Calculated properties

InGaZnO₄ in a low-density amorphous state at 5.24 g/cm³, O atom (neighbours Zn at 1.97 Å (which has 4 O), Zn at 1.98 Å (4 O), In at 2.15 Å (5 O), In at 2.22 Å (6 O); 2.53 Å from the defect) at an O vacancy (charge +1; the missing O was bonded to 2 In and 1 Zn; nearest metals In at 2.0 Å, In at 2.0 Å, Zn at 2.2 Å, Zn at 3.1 Å and Ga at 3.1 Å) by r²SCAN (remark: a learned potential made the glass; this form is never the stable one in HSE06) → integrated s spin density within the atom's PAW sphere 0.007 electrons, p-orbital spin population in the atom's PAW sphere 0.056 electrons